First-principles data

Calculations on the surface reaction N2H4(ads) → 2 NH2(ads) on Ru(0001) with 2.5 preadsorbed acetylacetonate ligands per nm² (1.59 nm² cell, acac: acetylacetonate) with rev-vdW-DF2 yield a length of the breaking N-N bond at the TS of 2.04 Å, a TS imaginary mode frequency with a frozen slab (absolute value) of 299 cm^-1, a net adsorbate charge at the transition state from Bader analysis of -0.03 e and a ZPE correction to the forward barrier of -0.13 eV.